formula  system  theory  remark  result
H interstitial close to the Si(111)/Si3N4 interface  2.4 Å into the Si from interface 2, bonded to 1 Si at charge +1, bonded to 1 Si at charge -1  HISS  one site in one model; one charge is only metastable; the same calculation in HSE06 missed its lab check  trap energy E_T − E_V for the +1/0 transition, referenced to the Si valence band 1.98 eV; trap energy E_T − E_V for the +1/-1 transition, referenced to the Si valence band 1.67 eV
O vacancy with added H near the SiO2/Si(001) interface  5.3 Å into the amorphous SiO2 from interface 1  HISS  one site in one model; the same calculation in HSE06 missed its lab check  trap energy E_T − E_V for the +1/0 transition, referenced to the Si valence band 1.16 eV
V_O+N near the interface of the HfO2/SiO2/Si(001) stack  0.1 Å into the amorphous SiO2 from interface 1, the upper (001) face of Si against SiO2  TASK  one site in one model; one charge is only metastable; the same calculation in HSE06 missed its lab check  trap energy E_T − E_V for the 0/-1 transition, referenced to the Si valence band -0.16 eV